Computed values

Calculations on Sr2HfAlO6 in Fm-3m with PBEsol (remark: without LO-TO splitting) yield a highest optical phonon frequency at Γ of 802 cm^-1.